Calculations on the reaction Al(C2H5)3* → Al vacancy + Al(C2H5)3(g) at a top Al atom (originally bonded to 5 F) on fivefold-coordinated site on the α-AlF3 (01-12) surface (1.92 nm² slab cell) with HSE06-D3(BJ)//r2SCAN+rVV10 (remark: not checked against measurements; a state may be metastable) yield an energy change on desorption of the etch product of 2.45 eV.